barium titanium oxide (BaTiO3) (Pm-3m), fixed SrTiO3 cell / hybrid DFT (HSE06) / computed smallest direct gap 3.221 eV [experimental value: unstrained BaTiO3 (Pm-3m): band gap = 3.41 eV (thermal gap from high-temperature equilibrium conductivity (above 600 C), conductivity minimum vs PO2)]